First-principles data

When hexagonal GaIn₂Mg₆ (P6̄2m, no. 189) is calculated with HSE (remark: doubtful), the D(E) averaged from about 0.4 eV below to about 0.4 eV above EF is 0.259 states/eV per atom.

We ran r²SCAN on rhombohedral HgSe₂Te₃Zn₄ (R3m, no. 160) and found that its average volume per atom is 27.5 Å³ per atom.

We ran GGA-PBEsol on a Mo-on-Zn substitution (MoZn) in TeZn (1 of 16 replaced) and found that its calculated energy of the lowest unoccupied state relative to the highest occupied state is 0.448 eV.

When a (1 1 1) slab of cubic BBi₂Pd₆ (Fm3̄m, no. 225) (film 19.3 angstroms in thickness) is calculated with vdW-DF, the electron work function is 4.41 eV.

We ran r2SCAN+D3(BJ) on a (1 0 0) slab of tetragonal AgAuPdSc (I4̄m2, no. 119) (film 6.0 angstroms in thickness) and found that its electron work function is 4.14 eV.

When the (100) surface of HfPd2Cu (Pmmn) (9.1 Å film) is calculated with OFR2, the electron work function is 4.43 eV.

When a Ge-on-Si substitution (GeSi) (site 2 of 11) in orthorhombic Si₁₅Sn (Pmm2, no. 25) (1 of 30 replaced) is calculated with GGA-PBEsol, the calculated energy of the lowest unoccupied state relative to the highest occupied state is 0.173 eV.

When tetragonal BaFe₂O₆Sr₂ (I4/mmm, no. 139) is calculated with LDA (remark: not the ground state), the D(E) averaged from about 0.4 eV below to about 0.4 eV above EF is 0.432 states/eV per atom, the degree of spin polarisation around EF is -65.95 % and the maximum spin magnetic moment on a single atom is 3.353 μB.

We ran r2SCAN+SOC on tetragonal Au₃Cu (I4/mmm, no. 139) (remark: doubtful) and found that its D(E) averaged from about 0.2 eV below to about 0.2 eV above EF is 0.252 states/eV per atom.

We ran r2SCAN+rVV10 on a (0 1 0) slab of monoclinic Al₄Cu₂Ti₃ (C2/m, no. 12) (film 8.5 angstroms in thickness) and found that its γ_surf is 2.03 J m⁻².

When a Te-on-Po substitution (TePo) in tetragonal Cl₆PoRb₂ (I4/m, no. 87) (1 of 4 replaced) is calculated with HSE, the calculated largest Eg near the Fermi energy is 3.628 eV and the calculated energy of the lowest unoccupied state relative to the highest occupied state is 3.628 eV.

We ran r2SCAN+rVV10 on a (1 0 0) slab of tetragonal AlInMg (P4/nmm, no. 129) (film 10.8 angstroms in thickness) and found that its D(E) averaged from about 0.2 eV below to about 0.2 eV above EF is 0.502 states/eV per atom.

When neutral antisite Ti on the Al sublattice (TiAl) in tetragonal AlFe₂Ti₃ (P4/mmm, no. 123) (supercell of 24 atoms) is calculated with mBEEF, the D(E) averaged from about 0.4 eV below to about 0.4 eV above EF is 0.611 states/eV per atom, the degree of spin polarisation around EF is -8.87 %, the cell spin magnetic moment is 1.342 μB and the maximum spin magnetic moment on a single atom is 0.672 μB.

We ran GGA-PBEsol on Au substituting for Ni (site 2 of 3) in Ni8In2Bi (P4/mmm) (1 in 32) and found that its D(E) averaged from about 0.4 eV below to about 0.4 eV above EF is 0.985 states/eV per atom.

When As substituting for Sb in Ga4SnSb2Se (I-42m) (1 in 10) is calculated with PBEsol+D3(BJ), the calculated energy of the lowest unoccupied state relative to the highest occupied state is 0.086 eV.

When orthorhombic GeNbRu₃Si₂Ta₂ (Amm2, no. 38) is calculated with LAK (remark: doubtful: it includes the strain energy of another functional's geometry), the formation energy per atom is -0.57 eV atom⁻¹.